{"formula": "RhCl(CO)2(a) + AlH3(a) → AlH3Cl(a) + Rh(CO)2(a) on a Rh(111) surface", "xc": "rev-vdW-DF2", "Rh-Cl distance in the transition state (breaking bond) [Å]": 2.73, "Cl-Al distance in the transition state (forming bond) [Å]": 3.10, "magnitude of the transition state's imaginary frequency (rigid slab) [cm-1]": 79, "net Bader charge on the adsorbate in the transition state [e]": 0.02, "zero-point correction to the forward barrier [eV]": -0.03}